{"compound": "trigonal tantalum nitride (Ta2N)", "space_group": "P-3m1, #164", "method": "r2SCAN meta-GGA", "critical strain at the ideal tensile strength [%]": 24, "ideal tensile strength in the [001] direction [GPa]": 45.5}